Hf3SnO8 in P2, temperature: 300, grain: 1 / DFT (r2SCAN) / r2SCAN-BTE phonon thermal conductivity at 300 K, maximised over all directions 13.13 W/m·K / average LTC at 300 K excluding isotope scattering, from r2SCAN Boltzmann transport calculations 11.49 W/m·K / four-phonon contribution to the total scattering rate of heat-carrying phonons at 300 K (BTE, r2SCAN) 2.8 % / cutoff MFP giving half of the total lattice thermal conductivity at 300 K by the BTE with the r2SCAN meta-GGA 58.8 nm / κ_lat along the a axis at 300 K from the phonon Boltzmann equation in r2SCAN 13.01 W/m·K / b-axis lattice thermal conductivity at 300 K from the Boltzmann transport equation with r2SCAN 8.49 W/m·K
GaAlSb2 in R3m, #160 / DFT (r2SCAN) / r2SCAN-BTE phonon thermal conductivity at 300 K, maximised over all directions 42.00 W/m·K / r2SCAN gain in phonon thermal conductivity at 300 K with all elements monoisotopic 2.2 %